Computed values

Formula & System & Functional & Remark & Result \\
\hline
amorphous InGaZnO$_4$ & O atom (bonded to 1 In, 1 Ga and 1 Zn; 3.08 Å from the defect) at an O vacancy (charge 0; the missing O was bonded to 1 In, 1 Ga and 1 Zn; nearest metals Ga at 1.7 Å, Zn at 1.8 Å, In at 2.4 Å, Zn at 3.2 Å and In at 3.4 Å) & DFT (r2SCAN) & such values missed their lab check; a learned potential made the glass & ¹⁷O C_Q 3.38 MHz; asymmetry parameter η of the electric field gradient tensor 0.09 \\
an O vacancy in a stack of orthorhombic Hf0.5Zr0.5O2 between W(001) electrodes & 2.0 Å from the electrode's outer plane at interface 1, at a site bonded to 2 Hf + 1 W, 7.5×10¹³ per cm² & hybrid DFT (HSE06) & one site in one model; not checked against measurements & defect formation energy for electrons exchanged with the electrode Fermi level, with respect to O$_2$ molecules 5.62 eV; scavenging energy for moving this site's O to an interstitial site inside the electrode (negative = favourable) 5.67 eV; reaction energy for moving this site's oxygen atom to the nearer interface (negative = exothermic) 0.95 eV \\
nitrogen vacancy near the interface of (1$\bar{1}$00)-oriented GaN with SiO$_2$ & GaN side of interface 2, depth 1.8 Å, 4 Ga first neighbours & TASK & one site in one model; not converged with the cell's size; the same calculation in HSE06 missed its lab check & effective correlation energy U (negative for negative-U behavior), charge state -1 1.84 eV; effective correlation energy U (negative for negative-U behavior), charge state -2 -0.39 eV \\
pristine (101) facet of anatase TiO$_2$ & F atom (in F5Mo; bonded to Mo; F-Mo 1.81 Å; one of 2 alike) of reacted MoF6 (split into F5Mo (on O and Ti) and F (on Ti)), coverage = 0.86/nm2 & r2SCAN on r2SCAN+rVV10 geometries & other products may be lower & Bader effective charge of fluorine in the ground state -0.52 e \\